Calculated properties

orthorhombic TiGaGe (Cmcm, #63) / r²SCAN (remark: metallic, and in good metals electrons carry most of the heat) / K/μ: 1.49 / longitudinal sound velocity: 5.76 km s⁻¹ / transverse elastic wave velocity vt: 3.43 km s⁻¹ / Debye sound velocity vD: 3.80 km s⁻¹ / Debye temperature (ΘD): 450 K / κ_min: 1.1 W/(m K)
monoclinic Y6SnGe2Se3 (C2/m, #12), 119Sn Mössbauer effect / r2SCAN+rVV10 / chemical isomer shift of tin relative to SnO2 or CaSnO3: 1.96 mm/s / QS(Sn): -0.58 mm/s / electric field gradient Vzz at Sn: 6.92 ×10²¹ V/m² / Sn quadrupolar asymmetry parameter ηQ: 0.28